{"formula": "SnTe", "sg": "Pnma", "case": "holes", "xc": "r2SCAN + SOC", "remark": "The undoped crystal's own electrons and holes change the coefficient by 10 μV/K or more up to 10¹⁸ per cm³ at 300 K, up to 10¹⁹ at 600 K and up to 10²⁰ at 900 K, and the second set's often at heavier doping and lower temperature too. Those values, of which some even have their sign reversed, hang on the gap, and on giving electrons and holes the same relaxation time. r2SCAN usually makes a gap too narrow. HSE06 gives these bands a gap of 0.37 eV", "Seebeck coefficient at 300 K and a carrier concentration of 1e+18 cm⁻³ [μV/K]": 361, "Seebeck coefficient at 300 K and a carrier concentration of 1e+19 cm⁻³ [μV/K]": 206, "Seebeck coefficient at 300 K and a carrier concentration of 1e+20 cm⁻³ [μV/K]": 69, "Seebeck coefficient at 300 K and a carrier concentration of 1e+21 cm⁻³ [μV/K]": 23}
{"formula": "YMnF₅", "sg": "C2/c", "xc": "r2SCAN+U and HSE06", "position of the strongest infrared absorption band [1/cm]": 464, "intensity of the strongest IR band [km/mol]": 535, "total integrated IR intensity [km/mol]": 2070, "highest longitudinal-optic (LO) polar mode frequency [1/cm]": 612}
{"formula": "Pt₅HgP", "sg": "P4/mmm", "xc": "PBEsol + SOC", "ħω_p [eV]": 3.8, "square root of the mean-square Fermi velocity [×10⁶ m/s]": 0.43, "ω_log [meV]": 10, "coupling-weighted RMS phonon energy [meV]": 15, "λ⟨ω²⟩ [meV²]": 62, "energy below which phonons contribute 50% of the EPC constant λ [meV]": 10}
{"formula": "orthorhombic lithium copper vanadate", "xc": "r2SCAN and HSE06", "position of the strongest infrared absorption band [1/cm]": 631, "intensity of the strongest IR band [km/mol]": 2111, "total integrated IR intensity [km/mol]": 5463, "highest longitudinal-optic (LO) polar mode frequency [1/cm]": 963}